near-interfacial P_Si defect with H incorporated in Si4O5N2-on-Si(001), in the silicon, 3.5 Å away from interface 1 by HISS (remark: one site in one model; its depth differs with its charge; not checked against measurements) → passivation reaction energy ΔE_r (products minus reactants, H2 molecules as the atom reservoir, E_F at mid-gap of Si) 0.78 eV
N on O's site with added H near the interface of amorphous SiO2 on β-Ga2O3(-201), β-Ga2O3, d = 3.1 Å from interface 1 by HISS (remark: one site in one model; not checked against measurements) → passivation reaction energy (negative if exothermic) exchanging atoms with H2 molecules (Fermi level at mid-gap of β-Ga2O3) -1.81 eV
N substituting for O, with H added, near the a-Al2O3/a-InGaZnO4 interface, 6.5 Å into the a-InGaZnO4 from interface 1 by r2SCAN meta-GGA (remark: one site in one model; includes a wider rearrangement of the stack; an unsure charge correction; its depth differs with its charge; the passivant doesn't stay bonded at the defect; not checked against measurements) → reaction energy of passivation with H2 as the atomic reservoir, E_F at midgap of amorphous InGaZnO4 (negative if exothermic) -0.89 eV
near-interfacial C_Si defect with H incorporated in HfO2-on-Si(001), 3.2 Å into the silicon from its upper (001) interface with HfO2 (interface 1) by HISS (remark: one site in one model; the passivant doesn't stay bonded at the defect; its depth differs with its charge; not checked against measurements) → passivation reaction energy ΔE_r (products minus reactants, H2 molecules as the atom reservoir, E_F at mid-gap of Si) -0.72 eV
dangling Si bond with mixed Si2O back-bonding and added H, near the interface of Hf0.5Zr0.5O2/SiO2 on Si(001), 0.6 Å into the silicon from its upper (001) interface with SiO2 (interface 1) by HSE06 hybrid DFT (remark: one site in one model; a lower structure may be missing; this method missed its lab check) → passivation reaction energy ΔE_r (products minus reactants, H2 molecules as the atom reservoir, E_F at mid-gap of Si) -1.25 eV
Mg on Ga's site with added H near the interface of Al2O3 on GaN(0001), in the GaN, 6.2 Å away from interface 1 with Al2O3, gallium face (0001) by HSE06 hybrid DFT (remark: one site in one model; not checked against measurements) → final-minus-initial energy of the passivation reaction, exchanging atoms with molecular H2, at E_F = E_v + E_g/2 of GaN -0.05 eV
dangling bond on twofold Hf-coordinated O with H added near the interface between amorphous HfO2 and a WS2 monolayer, 1.4 Å into the a-HfO2 from interface 2 by r2SCAN+rVV10 (remark: one site in one model; a lower structure may be missing; not checked against measurements) → ΔE of passivation with a H2 molecular reference at E_F = E_midgap(1L WS2), negative = exothermic -1.77 eV
Si vacancy with added H near the interface of pseudomorphic Si0.75Ge0.25 on Si(001), depth in Si0.75Ge0.25 = 3.4 Å, relative to interface 1 by HSE06 hybrid DFT (remark: one site in one model; not checked against measurements) → final-minus-initial energy of the passivation reaction, exchanging atoms with molecular H2, at E_F = E_v + E_g/2 of Si0.75Ge0.25 -0.60 eV